DFT results

Calculations on NaO [P-62m, No. 189] ((11-20) biaxial strain, ε = -0.8%) with GGA-PBE yield a lattice strain Δd/d0 of the (11-20) planes of 0.443 %.